Simulation summary

Task: estimate the RPBE result for a Ni3CuZn4(201) slab in P4/mmm, tetragonal.
Answer: adsorption energy of whole H2 in RPBE -0.08 eV

Task: estimate the r2SCAN+rVV10 result for AcTaO4 in Pnma.
Answer: volume 14.3 Å³ per atom

Q: What does r2SCAN meta-GGA give for the (100) surface of Cd2SnSiP4 in I-4?
A: The surface energy is 0.90 J/m².

Q: What does r2SCAN meta-GGA give for SrPb2In2O8 in P21/m, monoclinic?
A: The density is 7.46 g/cm³, the energy above competing phases is 72 meV/atom and the cohesive energy is 4.30 eV/atom.

Task: estimate the r2SCAN+rVV10 result for K2Ba3Sb3 in P63/mcm, hexagonal.
Answer: formation energy -1.01 eV per atom

Task: estimate the r2SCAN meta-GGA result for the (20-21) surface of LaNi6Ge4 in P-6m2 (remark: on the NiGe side of (20−21), next to La and Ni).
Answer: barrier to splitting adsorbed H2O in r2SCAN 0.42 eV, energy of H2O's fragments side by side in r2SCAN -2.20 eV and transition-state energy for splitting H2O in r2SCAN -0.45 eV

Q: What does r2SCAN meta-GGA give for NaLa4AgO8 in Pmna, orthorhombic?
A: The density is 6.31 g/cm³, the energy above competing phases is -27 meV/atom and the cohesive energy is 5.92 eV/atom.

Q: What does r2SCAN meta-GGA give for a TaMo2Te4(100) slab in P-1, triclinic?
A: The work function is 4.83 eV.